{"formula": "dried amorphous SiO2, with strained, exposed Si and 1.4 free OH per nm²", "case": "Ge2H6 adsorbed, 1.45 nm² cell, gas at 10 Pa", "xc": "transition-state theory on HSE06-D3(BJ)//r2SCAN+rVV10", "remark": "not checked against measurements; one patch of a glass that a learned potential made; the slab has a lower form", "log10 of the equilibrium fractional coverage by the intact molecule at 250 °C, ignoring reactions": -6.2}